First-principles data

compound	space group	case	method	remark	result
hydroxylated m-HfO2(-111) with 2.3 terminal and 2.3 bridging OH groups per nm²	-	band of the O-H stretch of OH bonded to Hf (one mode per cell) at the reacting site before the step O-H* + SiMe2(NMe2)2 → O-SiMe2(NMe2)* + HNMe2, computational cell 1.3 nm² in area	r²SCAN+rVV10	such values missed their lab check in r2SCAN+rVV10	harmonic frequency 3809 cm⁻¹; anharmonic wavenumber estimated from a Morse potential 3623 cm⁻¹; harmonic freq. (deuterated, H → D) 2772 cm⁻¹
(2×1) Si(001) with H termination everywhere else	-	band of the twist of GeH2 bonded to two Si (mixed with the wag of GeH2 bonded to two Si; one mode per cell) at the reacting site before the step Cl* + H* → HCl(g) (with one atom from each of two neighbouring top atoms that aren't dimerised (SiH-Cl and GeH-H); each site atom also has an outer H), computational cell 2.4 nm² in area	rev-vdW-DF2	-	harmonic frequency 548 cm⁻¹
amorphous SiO2 with 4.1 OH/nm²	-	band of the twist of CH2 bonded to two C (one mode per cell) at the reacting site after the step O-H* + Si(nPr)Cl3 → O-Si(nPr)Cl2* + HCl, computational cell 1.5 nm² in area	rev-vdW-DF2	such values missed their lab check in r2SCAN+rVV10; one small patch, and a learned potential made the glass; the product may have lower forms	harmonic frequency 1285 cm⁻¹
NH2/NH-terminated β-Si3N4(10-10) (4.5 NH2 nm⁻², 4.5 NH nm⁻²)	-	band of the bend of NH bonded to two Si (mixed with the antisymmetric Si-N stretch of NH bonded to two Si; 6 modes per cell), computational cell 1.3 nm² in area	HSE06-D3(BJ)	such values missed their lab check in r2SCAN+rVV10	intensity-weighted average harmonic wavenumber 1178 cm⁻¹
monoclinic ZrO2	-	N–H defect pair (N_O–H_i), charge +2, at a 3-fold site of O, C1 symmetry, local vibrational mode: the 2nd highest of 3, a bend or wag of H across its bond to N	PBEsol at r²SCAN's lattice	-	harmonic vibrational frequency 1395 cm⁻¹
zinc blende Si0.5Ge0.5	F-43m	F interstitial defect (F_i), an ordered alloy, charge -1, C3v symmetry, local vibrational mode: the 3rd highest of 3, 2-fold degenerate, in a phonon gap	DFT-r2SCAN	its lab check passed, but had no case like this; the cell may be too small; may depend on the cell's size and k-points	harmonic vibrational frequency 262 cm⁻¹
Ge(110) with adsorbed H covering the rest of the surface	-	band of the Ge-Si stretch of SiH3 bonded to Ge (one mode per cell) at the reacting site after the step SiH4(g) → SiH3* + H* (at two bonded surface atoms (bare Ge and bare Ge)), computational cell 1.4 nm² in area	r²SCAN+rVV10	the product may have lower forms	harmonic frequency 341 cm⁻¹; harmonic freq. (deuterated, H → D) 328 cm⁻¹
bixbyite In2O3	Ia-3	vacancy–H defect pair (V_O–H_i), charge +1, C1 symmetry, local vibrational mode: the 3rd highest of 3	DFT-r2SCAN	the H fills the vacancy; may lie within the host's longitudinal optical band	harmonic vibrational frequency 663 cm⁻¹
gaseous HfCl2⁺	-	doublet, cation of: hafnium dichloride	ωB97X-D3(BJ)	-	harmonic wavenumber of normal mode 1 of 3 in order of increasing frequency 100 cm⁻¹; harmonic wavenumber of normal mode 2 of 3 in order of increasing frequency 453 cm⁻¹; harmonic wavenumber of normal mode 3 of 3 in order of increasing frequency 455 cm⁻¹
gaseous PdF3⁺	-	singlet, cation of: palladium trifluoride	ωB97X-D3(BJ)	a ground state's spin is unsure	harmonic wavenumber of normal mode 1 of 6 in order of increasing frequency 131 cm⁻¹; harmonic wavenumber of normal mode 2 of 6 in order of increasing frequency 153 cm⁻¹; harmonic wavenumber of normal mode 3 of 6 in order of increasing frequency 157 cm⁻¹; harmonic wavenumber of normal mode 4 of 6 in order of increasing frequency 722 cm⁻¹; harmonic wavenumber of normal mode 5 of 6 in order of increasing frequency 728 cm⁻¹; harmonic wavenumber of normal mode 6 of 6 in order of increasing frequency 729 cm⁻¹
InGaZnO4	P2/m	N–vacancy defect pair (N_O–V_O), Ga and Zn ordered in rows, charge -1, C1 symmetry, local vibrational mode: the only one, mainly a stretch of Ga-N	RPBE at r²SCAN's lattice	its lab check passed, but had no case like this	harmonic vibrational frequency 754 cm⁻¹
GaN(0001) slab with its topmost Ga atoms present as 75% Ga–NH2 and 25% Ga–NH3	-	band of the scissor of NH2 bonded to Ga (mixed with the antisymmetric deformation of NH3 bonded to Ga; the 2nd highest in wavenumber of 4 such; 3 modes per cell), computational cell 1.0 nm² in area	rev-vdW-DF2	the slab has an unscreened polarization field	intensity-weighted average harmonic wavenumber 1568 cm⁻¹